Task: estimate the PET-MAD-S 1.6 (machine-learned potential) result for Sn3CSi (space group R3m).
Answer: ΔE_f 0.59 eV/atom

Q: What does GGA-PBE give for ordered KAgSe0.5Te0.5 (space group P4mm)?
A: The ΔE_f is -0.65 eV/atom.